Formula & Case & Functional & Remark & EA [eV] \\
\hline
Sn$_2$STe & 2D sheet, ε$_{biax}$ = +2% in plane & PBEsol & - & 3.66 \\
WSSe & 2D sheet & r2SCAN & doubtful & 4.22 \\
platinum disulfide & 2D sheet & r2SCAN & - & 4.61 \\
SnPtS$_2$Se$_2$ & 2D sheet & WC & doubtful & 4.58 \\
Bi$_2$BrICl$_4$ & 2D sheet, ε$_{biax}$ = +1.5% in plane & PBE & doubtful & 4.28 \\
titanium disulfide & 2D sheet, lattice fixed to that of TiSe$_2$ & PBEsol & - & 5.72 \\
indium monoselenide & 2D sheet & PBEsol & - & 4.34 \\
Hf$_2$ZrS$_4$Se$_2$ & 2D sheet, uniaxial Δa/a$_0$ = +3.2% at fixed transverse dimensions, with a the shortest lattice vector & r2SCAN & - & 5.00 \\